First-principles data

BeSiSb$_{2}$(001) surface [I-42d], terminated by half a plane of Sb over BeSi, from the bulk band edges | r2SCAN+rVV10 | ionization energy 4.73 eV
barium copper sulfide fluoride(102) surface [P4/nmm], terminated by CuF over Ba, from the bulk band edges | r2SCAN meta-GGA | ionization energy 3.25 eV